formula	symmetry	functional	result
hexagonal Sc₂Fe₃Ir	P6₃/mmc, no. 194	r2SCAN meta-GGA	log moment slope with log volume 1.17; hydrostatic bulk modulus 130 GPa
hexagonal La₂PdAgGe₂	P6̄m2, no. 187	r2SCAN meta-GGA	shear modulus 34.4 GPa; Young's modulus 90.7 GPa; Poisson ratio 0.32; density 7.42 g/cm³; hydrostatic bulk modulus 80.3 GPa; universal anisotropy index 0.17
tetragonal Sc₂MgPd	P4/mmm, no. 123	r2SCAN meta-GGA	mean Bader charge (Sc) 1.33 e; mean Bader charge (Mg) -0.25 e; mean Bader charge (Pd) -2.40 e
TlBaSBr	R3m	r2SCAN+rVV10	calculated band gap 3.02 eV